Computed values

Na4AuCl3 [Pm-3m] was studied in EV93 (remark: doubtful), where its hole mass (harmonic mean over directions) equals 2.759 m_e.
B4AsP3 [Cm, no. 8] was studied in DFT-PBEsol, where its hole mass (harmonic mean over directions) equals 0.350 m_e, its shear modulus (Hill average) equals 154.2 GPa, its Young's modulus (Hill average) equals 351.3 GPa, its highest zone-centre vibration of the computed cell equals 785.0 cm⁻¹, its energy of mixing from BAs and BP in the P63mc structure equals 12.25 meV/atom and its Poisson's ratio (Hill average) equals 0.140.